Task: estimate the r²SCAN+rVV10 result for MAX-phase Ti2GaN (0001) on top of orthorhombic CaNb2O4 (010).
Answer: shortest nearest-neighbour distance across the interface 3.54 Å and interface dipole (ID) 2.56 eV

Q: What does r²SCAN+rVV10 with HSE06 band edges give for a bilayer with PtSeTe on top of Mo0.5W0.5S2?
A: The conduction band offset Ec(top layer) − Ec(bottom layer) is 0.230 eV.

Q: What does r²SCAN+rVV10 give for Fm-3m HfO2(111), distorted by relaxation, on Fm-3m TaN(100) (remark: an idealized interface; this method failed its lab check)?
A: The frozen-ion inverse interfacial capacitance is -0.3 m²/F and the interface contribution to EOT (frozen ions) is -0.1 Å.

Task: estimate the r²SCAN with HSE06 band edges result for Pd3Mo on top of a-ZrO2 (remark: a learned potential made the glass; doubtful).
Answer: EF − Ev at the interface 3.301 eV

Q: What does r²SCAN with HSE06 band edges give for ScSb on 6H-SiC(000-1) (remark: this method failed its lab check)?
A: The Ec − EF at the interface is 0.66 eV and the EF − Ev at the interface is 2.25 eV.

Task: estimate the r²SCAN+rVV10 with dielectric-dependent hybrid r²SCAN band edges result for tetragonal CuAlSe2 (103) on top of tetragonal CuInS2 (103), fit 4 (remark: not checked against measurements).
Answer: valence band offset Ev(film) − Ev(substrate) -0.12 eV and conduction band offset Ec(film) − Ec(substrate) 1.28 eV

Q: What does r2SCAN give for Ta2B on O-terminated diamond(001)?
A: The interface energy per unit area is -3.53 J m⁻².

Task: estimate the r²SCAN with hybrid band edges result for Ge7Sn with an a-Ho2O3 overlayer (remark: a learned potential made the glass; this method failed its lab check; 4f levels left out).
Answer: conduction-band offset ΔEc (insulator relative to the semiconductor) 2.734 eV and valence-band offset ΔEv (hole barrier) 2.49 eV

Q: What does r2SCAN give for N in place of Si at the interface of C54-TiSi2(111) on Si(001) (1.12×10¹⁴ per cm²) (remark: another sort of site lies lower; the reference site may not be converged; an idealized interface; this method failed its lab check)?
A: The interfacial segregation energy (Si bulk reference) is -2.49 eV, the interface segregation energy relative to bulk C54-TiSi2 is -2.95 eV and the solution energy difference of the dopant, C54-TiSi2 minus Si is 0.46 eV.

Task: estimate the a dielectric-dependent hybrid with spin–orbit coupling result for the β-Al1.25Ga0.75O3–β-Al1.5Ga0.5O3 heterointerface on a (001) β-Al1.5Ga0.5O3 substrate (remark: this method failed a lab check: barrier for holes).
Answer: valence band offset Ev(first layer) − Ev(second layer) 0.092 eV

Task: estimate the r²SCAN+rVV10 with HSE06 band edges result for an orthorhombic CrB (010)/monoclinic ScNbO4 (110) stack (remark: this method failed a lab check: a barrier's change between two metals on one substrate).
Answer: Ec − EF at the interface 1.82 eV and EF − Ev at the interface 3.31 eV

Task: estimate the r²SCAN+rVV10 result for V2C (111) covered by K (110).
Answer: interface separation energy 1.01 J m⁻², Wad (capped at 2γ_metal) 0.26 J m⁻², contact angle 0 deg and interlayer distance at the interface 1.98 Å

Q: What does r²SCAN+rVV10 give for hexagonal MoSe2 (0001) on top of corundum-type Mg4Nb2O9 (0001)?
A: The work of separation per unit area is 0.39 J m⁻², the shortest nearest-neighbour distance across the interface is 2.86 Å and the interface dipole (ID) is -0.74 eV.

Task: estimate the r²SCAN+rVV10 result for Fddd TiSi2(010) on C2/m BiSe2(100).
Answer: shortest nearest-neighbour distance across the interface 2.34 Å and interface dipole (ID) -0.77 eV

Q: What does r2SCAN give for Ni3Si on Si(111), with segregated Pt?
A: The interface energy per unit area is 0.19 J m⁻².

Task: estimate the r²SCAN+rVV10 result for tetragonal MoSi2 (101) on top of hexagonal Y5Ge3 (10-10).
Answer: work of separation per unit area 3.23 J m⁻², shortest nearest-neighbour distance across the interface 2.68 Å and contact potential 2.09 eV

Task: estimate the r²SCAN+rVV10 result for tetragonal Y2BiO2 (001) on top of tetragonal AgAuF4 (100) (remark: this method failed a lab check: work of separation).
Answer: work of separation per unit area 5.49 J m⁻²

Q: What does r²SCAN+rVV10 with HSE06 band edges give for C2/m NbAs2(001) on Cmce KO(111) (remark: this method failed a lab check: a barrier's change between two metals on one substrate)?
A: The Ec − EF at the interface is 2.58 eV and the EF − Ev at the interface is 1.66 eV.

Task: estimate the r²SCAN with HSE06 band edges result for the Ni3B/AlGaN2 (000-1) interface (remark: this method failed its lab check).
Answer: Ec − EF at the interface 1.98 eV and EF − Ev at the interface 2.21 eV

Task: estimate the r²SCAN with HSE06 band edges result for the IrGa/InAlAs2 (110) interface (remark: this method failed its lab check).
Answer: Ec − EF at the interface 0.45 eV and EF − Ev at the interface 0.91 eV

Task: estimate the r²SCAN+rVV10 with HSE06 band edges result for a hexagonal SrPd5 (10-10)/α-B6O (10-11) stack (remark: this method failed a lab check: a barrier's change between two metals on one substrate).
Answer: Ec − EF at the interface 1.79 eV and EF − Ev at the interface 1.01 eV

Q: What does r²SCAN+rVV10 give for monoclinic As2Te3 (100) on top of cotunnite-type BaH2 (001)?
A: The work of separation per unit area is 0.28 J m⁻², the shortest nearest-neighbour distance across the interface is 2.95 Å and the interface dipole (ID) is 0.76 eV.

Task: estimate the r²SCAN with HSE06's opening result for amorphous SiO2/largely crystalline HfO2 with a layer of Pm oxide at 10.9×10¹⁴ cations/cm² (remark: a learned potential made the glass; this method failed its lab check; 4f levels left out).
Answer: theoretical band gap of the slab 4.798 eV

Task: estimate the r²SCAN+rVV10 with HSE06 band edges result for a cubic HfN (100)/cubic CdSe (110) stack (remark: this method failed a lab check: a barrier's change between two metals on one substrate).
Answer: Ec − EF at the interface -0.33 eV and EF − Ev at the interface 1.72 eV